Simulation summary

revPBE run on nickel disilicide (P-3m1, No. 164), (0001) slab, 5.3 Å film (remark: doubtful) finished: mean density of states in a window of roughly ±0.2 eV centred on EF = 0.891 states/eV per atom
RPBE run on Ni2SeS (P-6m2), (11-20) surface, 7.1 Å film finished: mean density of states in a window of roughly ±0.2 eV centred on EF = 1.064 states/eV per atom
DFT-LDA run on VMnB2 (Amm2, No. 38) finished: mean density of states in a window of roughly ±0.2 eV centred on EF = 0.650 states/eV per atom, average Fermi velocity = 2.751 10⁵ m/s, spin polarisation near the Fermi level = 35.79 %, largest on-site spin moment = 1.614 Bohr magnetons
DFT (PBE) run on PtAu (R-3m, No. 166), (10-10) slab, 6.5 Å film finished: mean density of states in a window of roughly ±0.2 eV centred on EF = 0.878 states/eV per atom
r2SCAN meta-GGA run on ruthenium dioxide (Pa-3, No. 205), (110) slab, 3.4 Å film finished: mean density of states in a window of roughly ±0.2 eV centred on EF = 0.785 states/eV per atom
r2SCAN meta-GGA run on CoPdGe (P4/nmm, No. 129), (100) slab, 3.6 Å film finished: mean density of states in a window of roughly ±0.2 eV centred on EF = 0.652 states/eV per atom, spin polarisation near the Fermi level = -31.82 %, largest on-site spin moment = 1.753 Bohr magnetons
r2SCAN meta-GGA run on WMoN (Imma, No. 74), (110) slab, 7.5 Å film finished: mean density of states in a window of roughly ±0.2 eV centred on EF = 0.539 states/eV per atom
DFT (PBE) run on SrGa2In2 (Imm2, No. 44), (010) slab, 4.9 Å film finished: mean density of states in a window of roughly ±0.2 eV centred on EF = 0.640 states/eV per atom
r2SCAN meta-GGA run on Fe2P-type Pt2Ge (P-62m), (10-10) surface, 11.9 Å film finished: mean density of states in a window of roughly ±0.2 eV centred on EF = 0.300 states/eV per atom
WC run on Zr3Si2, thin film exposing the (100) face, about 11 Å thick, with C for the outermost Si finished: mean density of states in a window of roughly ±0.2 eV centred on EF = 0.741 states/eV per atom
DFT (PBE) run on TiVCo2Si2 (P21/m, No. 11), (010) slab, 3.6 Å film finished: mean density of states in a window of roughly ±0.2 eV centred on EF = 0.914 states/eV per atom
DFT (PBEsol) run on AlB2N2P (Imm2) finished: mean density of states in a window of roughly ±0.2 eV centred on EF = 0.180 states/eV per atom
DFT-LDA run on B20 nickel monosilicide (P213, No. 198) finished: mean density of states in a window of roughly ±0.2 eV centred on EF = 0.329 states/eV per atom
DFT (PBEsol) run on Ta2CAl (R-3m) finished: mean density of states in a window of roughly ±0.2 eV centred on EF = 0.647 states/eV per atom, average Fermi velocity = 4.065 10⁵ m/s
DFT (PBE) run on TiNbAlC (P-3m1, No. 164) finished: mean density of states in a window of roughly ±0.2 eV centred on EF = 0.299 states/eV per atom
rVV10 run on InSb, (100) film, about 12 Å thick, with P for the outermost Sb finished: mean density of states in a window of roughly ±0.2 eV centred on EF = 0.461 states/eV per atom
DFT (PBEsol) run on Rh2CdSn (Fm-3m), (110) surface, 6.8 Å film (remark: doubtful) finished: mean density of states in a window of roughly ±0.2 eV centred on EF = 0.597 states/eV per atom
DFT-LDA run on zirconium ditelluride (P-3m1, No. 164), isolated sheet, 4 layers finished: mean density of states in a window of roughly ±0.2 eV centred on EF = 0.343 states/eV per atom
PBE+D3(BJ) run on L10 AuCu (P4/mmm, No. 123) finished: mean density of states in a window of roughly ±0.2 eV centred on EF = 0.305 states/eV per atom, average Fermi velocity = 11.06 10⁵ m/s
PW91 run on InGaNSb (R3m, No. 160), (11-20) slab, 9.7 Å film finished: mean density of states in a window of roughly ±0.2 eV centred on EF = 0.127 states/eV per atom
DFT (PBE) run on niobium nitride, thin film exposing the (10-10) face, about 8 Å thick, with Mo for the outermost Nb finished: mean density of states in a window of roughly ±0.2 eV centred on EF = 0.512 states/eV per atom, spin polarisation near the Fermi level = 36.65 %, largest on-site spin moment = 0.852 Bohr magnetons
DFT-LDA run on TiRuO4 (P-421m), (100) surface, 9.3 Å film finished: mean density of states in a window of roughly ±0.2 eV centred on EF = 0.684 states/eV per atom
DFT (PBEsol) run on Hf2TiCN2 (P3m1), (11-20) surface, 7.9 Å film (remark: doubtful) finished: mean density of states in a window of roughly ±0.2 eV centred on EF = 0.395 states/eV per atom
DFT (PBEsol) run on hexagonal close-packed silver finished: mean density of states in a window of roughly ±0.2 eV centred on EF = 0.289 states/eV per atom
DFT (PBEsol) run on ferric oxide (R-3c, No. 167) finished: mean density of states in a window of roughly ±0.2 eV centred on EF = 0.791 states/eV per atom, spin polarisation near the Fermi level = -98.54 %, largest on-site spin moment = 0.939 Bohr magnetons [experimental value: Fe2O3 (α, R-3c): ordered moment 4.9 μB (for Fe)]
DFT (PBEsol) run on WMo5 (P2/m), (100) surface, 5.4 Å film finished: mean density of states in a window of roughly ±0.2 eV centred on EF = 1.224 states/eV per atom
DFT (PBE) run on orthorhombic palladium monogermanide finished: mean density of states in a window of roughly ±0.2 eV centred on EF = 0.280 states/eV per atom
DFT (PBE) run on Fe2PtNi (Pmmm) finished: mean density of states in a window of roughly ±0.2 eV centred on EF = 0.640 states/eV per atom, average Fermi velocity = 4.066 10⁵ m/s, spin polarisation near the Fermi level = -48.88 %, largest on-site spin moment = 2.778 Bohr magnetons
DFT (PBE) run on HfTiN2 (P4/nmm, No. 129), (100) slab, 9.4 Å film finished: mean density of states in a window of roughly ±0.2 eV centred on EF = 0.394 states/eV per atom
DFT (PBEsol) run on PtPdGeSi (Pmn21, No. 31), (100) slab, 7.2 Å film finished: mean density of states in a window of roughly ±0.2 eV centred on EF = 0.443 states/eV per atom
DFT (PBE) run on CaGeSi (R3m) finished: mean density of states in a window of roughly ±0.2 eV centred on EF = 0.192 states/eV per atom, average Fermi velocity = 4.277 10⁵ m/s, modulus of rigidity (Hill average) = 42.52 GPa, VRH-averaged elastic modulus E = 101.7 GPa, elastic constant C11 = 115.4 GPa, elastic constant C12 = 29.50 GPa
r2SCAN meta-GGA run on B19 MgCd, (110) slab, 8.2 Å film finished: mean density of states in a window of roughly ±0.2 eV centred on EF = 0.343 states/eV per atom